DFT results

Q: What does r²SCAN+rVV10 give for amorphous lanthanum niobium oxide (Nb/(La+Nb) = 0.41) (remark: a learned potential made the glass)?
A: The harmonic phonon specific heat at 500 K is 0.438 J g⁻¹ K⁻¹ and the harmonic phonon specific heat at 600 K is 0.450 J g⁻¹ K⁻¹.

Task: estimate the r²SCAN result for amorphous Fe3B (remark: a learned potential made the glass).
Answer: harmonic phonon specific heat at 500 K 0.521 J g⁻¹ K⁻¹ and harmonic phonon specific heat at 600 K 0.531 J g⁻¹ K⁻¹

Q: What does r²SCAN+rVV10 give for amorphous SiAlBON (22.6 at.% Si, 9.3 at.% Al, 8.5 at.% B, 35.8 at.% O and 23.9 at.% N) (remark: a learned potential made the glass)?
A: The harmonic phonon specific heat at 100 K is 0.215 J g⁻¹ K⁻¹, the harmonic phonon specific heat at 150 K is 0.376 J g⁻¹ K⁻¹, the harmonic phonon specific heat at 200 K is 0.521 J g⁻¹ K⁻¹, the harmonic phonon specific heat at 250 K is 0.646 J g⁻¹ K⁻¹, the harmonic phonon specific heat at 300 K is 0.751 J g⁻¹ K⁻¹ and the harmonic phonon specific heat at 400 K is 0.911 J g⁻¹ K⁻¹.

Task: estimate the r²SCAN+rVV10 result for amorphous AlSiON (24 at.% Al, 16 at.% Si, 43.8 at.% O and 16.2 at.% N) (remark: a learned potential made the glass).
Answer: harmonic phonon specific heat at 500 K 0.992 J g⁻¹ K⁻¹ and harmonic phonon specific heat at 600 K 1.05 J g⁻¹ K⁻¹